Computed values

Y3O3SeCl (#166) by vdW-DF-cx → net spin moment 0.00 Bohr magnetons per atom
ScAuGe (#216) by r2SCAN → net spin moment 0.00 Bohr magnetons per atom